Computed values

According to r2SCAN ΔSCF on r2SCAN+rVV10 geometries, an N atom (in a molecule with no bond to the surface; bonded to 2 N; accepting an H bond from O) of intact adsorbed benzotriazole on a-SiO2 functionalized with OH at 4.1 groups/nm² (θ = 0.69 nm⁻²) (remark: its lab check passed, but had no case like this; one small patch, and a learned potential made the glass; the surface is metastable, as it has a lower form) has a core-level N 1s binding energy (from the vacuum level of the adsorbate-free surface, calibrated to one measured line) of 406.36 eV. At the hybrid DFT (HSE06) level, P on Ga's site in alpha-Ga2O3 (R-3c) (neutral) shows an on-site force constant of P (in any direction) of 26.7 eV/Å². According to r2SCAN+rVV10, a Zr atom (in C6H18N3Zr; bonded to 3 N, and to 2 O of the surface) of the adsorbed product of the step O-H* + Zr(NMe2)4 → O-Zr(NMe2)3* + HNMe2 on surface-hydroxylated m-HfO2(-111) (2.3 OH_t and 2.3 OH_br per nm²) (θ = 0.76 nm⁻²) (remark: the product may have lower forms) has a shortest bond length Zr-N of 2.08 Å, a longest bond length Zr-N of 2.22 Å, a shortest bond length Zr-O (to the surface) of 1.93 Å, a longest bond length Zr-O (to the surface) of 2.22 Å and a height above the adsorbate-free surface's top heavy atom of 0.9 Å. According to ωB97M-V//ωB97X-D3(BJ), the gas-phase dissociation In(NMe2) → In + NMe2 (remark: not checked against measurements) has a bond dissociation energy at 0 K of 2.42 eV.